DFT results

| Formula | Space group | Method | Result |
|---|---|---|---|
| orthorhombic scandium zirconium nickel germanide (Sc$_2$ZrNi$_4$Ge$_4$) | Immm, #71 | r2SCAN | elastic constant (C44) 86.0 GPa; elastic constant (C55) 84.6 GPa; elastic constant (C66) 97.4 GPa |
| monoclinic GeNiSiZr$_2$ | C2/m, #12 | r2SCAN | elastic constant (C44) 103 GPa; elastic constant (C55) 86.0 GPa; elastic constant (C66) 95.1 GPa; elastic constant (C15) -13.3 GPa; elastic constant (C25) 11.2 GPa; elastic constant (C35) 13.6 GPa |
| orthorhombic scandium ruthenium carbide (Sc$_3$RuC$_4$) | Immm, #71 | r2SCAN | elastic constant (C11) 262 GPa; elastic constant (C12) 147 GPa; elastic constant (C13) 86.3 GPa; elastic constant (C22) 396 GPa; elastic constant (C23) 134 GPa; elastic constant (C33) 388 GPa |
| KGaSi | P-6m2 | r2SCAN | elastic constant (C11) 123 GPa; elastic constant (C12) 29.1 GPa; elastic constant (C13) 4.3 GPa; elastic constant (C33) 50.5 GPa; elastic constant (C44) 13.8 GPa |
| orthorhombic Mo-Rh compound MoRh$_5$ | Cmmm, #65 | r2SCAN | elastic constant (C11) 437 GPa; elastic constant (C12) 213 GPa; elastic constant (C13) 204 GPa; elastic constant (C22) 438 GPa; elastic constant (C23) 198 GPa; elastic constant (C33) 439 GPa |
| Rb3GeS3 | C2/m | r²SCAN+rVV10 | elastic constant (C44) 17.2 GPa; elastic constant (C55) 16.3 GPa; elastic constant (C66) 9.0 GPa; elastic constant (C15) 6.5 GPa; elastic constant (C25) 0.3 GPa; elastic constant (C35) 4.0 GPa |
| LaPdF6 | P-1 | r2SCAN | elastic constant (C11) 137 GPa; elastic constant (C12) 38.1 GPa; elastic constant (C13) 42.4 GPa; elastic constant (C22) 67.2 GPa; elastic constant (C23) 41.1 GPa; elastic constant (C33) 95.4 GPa |
| orthorhombic lanthanum copper nitride (La$_2$CuN) | Cmcm, #63 | r2SCAN | elastic constant (C44) 34.0 GPa; elastic constant (C55) 35.9 GPa; elastic constant (C66) 23.3 GPa |
| orthorhombic ClEuO$_3$Se | Pnma, #62 | r2SCAN | elastic constant (C44) 14.6 GPa; elastic constant (C55) 30.3 GPa; elastic constant (C66) 3.1 GPa |
| Zr3Ru3Ge2B | P-62m | r2SCAN | elastic constant (C11) 345 GPa; elastic constant (C12) 124 GPa; elastic constant (C13) 141 GPa; elastic constant (C33) 275 GPa; elastic constant (C44) 137 GPa |
| Cr3Te4 | C2/m | r²SCAN+rVV10 | elastic constant (C46) 2.9 GPa |
| orthorhombic FeO$_4$Se | Pmn2$_1$, #31 | r²SCAN+U | elastic constant (C11) 148 GPa; elastic constant (C12) 49.2 GPa; elastic constant (C13) 49.1 GPa; elastic constant (C22) 120 GPa; elastic constant (C23) 52.1 GPa; elastic constant (C33) 127 GPa |
| monoclinic barium silver bismuth sulfide (Ba$_2$Ag$_5$BiS$_6$) | C2/m, #12 | r2SCAN | elastic constant (C46) 1.5 GPa |
| orthorhombic scandium telluride (ScTe$_5$) | Cmcm, #63 | r²SCAN+rVV10 | elastic constant (C44) 3.5 GPa; elastic constant (C55) 21.1 GPa; elastic constant (C66) 6.0 GPa |
| hexagonal lanthanum gallium aluminum silicide (La$_2$GaAl$_2$Si) | P$\bar{6}$m2, #187 | r2SCAN | elastic constant (C11) 169 GPa; elastic constant (C12) 45.4 GPa; elastic constant (C13) 39.3 GPa; elastic constant (C33) 107 GPa; elastic constant (C44) 62.3 GPa |
| CdSeO4·H2O | P21/c | r2SCAN | elastic constant (C11) 59.0 GPa; elastic constant (C12) 20.5 GPa; elastic constant (C13) 28.5 GPa; elastic constant (C22) 73.6 GPa; elastic constant (C23) 35.1 GPa; elastic constant (C33) 62.5 GPa |
| monoclinic FeNbO$_4$ | P2/c, #13 | r²SCAN+U | elastic constant (C46) 8.0 GPa |
| monoclinic Mg-Pt-Sn compound Mg$_2$PtSn$_2$ | C2/m, #12 | r2SCAN | elastic constant (C11) 116 GPa; elastic constant (C12) 49.3 GPa; elastic constant (C13) 40.5 GPa; elastic constant (C22) 79.8 GPa; elastic constant (C23) 41.7 GPa; elastic constant (C33) 74.4 GPa |
| NiO$_3$Tm perovskite | P2$_1$/c, #14 | r²SCAN+U | elastic constant (C11) 298 GPa; elastic constant (C12) 161 GPa; elastic constant (C13) 129 GPa; elastic constant (C22) 319 GPa; elastic constant (C23) 151 GPa; elastic constant (C33) 328 GPa |
| triclinic C$_6$H$_5$NO$_7$PbS | P$\bar{1}$, #2 | r²SCAN+rVV10 | elastic constant (C11) 31.7 GPa; elastic constant (C12) 16.2 GPa; elastic constant (C13) 25.5 GPa; elastic constant (C22) 38.7 GPa; elastic constant (C23) 18.3 GPa; elastic constant (C33) 54.0 GPa |
| triclinic F$_3$O$_2$V$_2$ | P$\bar{1}$, #2 | r²SCAN+U | elastic constant (C24) -6.0 GPa; elastic constant (C25) -1.7 GPa; elastic constant (C26) 0.2 GPa; elastic constant (C34) -21.0 GPa; elastic constant (C35) 10.7 GPa; elastic constant (C36) -2.7 GPa |
| GdCo2B2 | I4/mmm | r2SCAN | elastic constant (C11) 343 GPa; elastic constant (C12) 101 GPa; elastic constant (C13) 79.0 GPa; elastic constant (C33) 207 GPa; elastic constant (C44) 95.5 GPa; elastic constant (C66) 159 GPa |
| La2Y3Mg | P-1 | r2SCAN | elastic constant (C24) 1.3 GPa; elastic constant (C25) -3.3 GPa; elastic constant (C26) -1.7 GPa; elastic constant (C34) -2.3 GPa; elastic constant (C35) -0.6 GPa; elastic constant (C36) 4.6 GPa |
| Fe2Ni3Pd2 | C2/m | r2SCAN | elastic constant (C44) 111 GPa; elastic constant (C55) 60.8 GPa; elastic constant (C66) 96.1 GPa; elastic constant (C15) -12.9 GPa; elastic constant (C25) -7.5 GPa; elastic constant (C35) 24.1 GPa |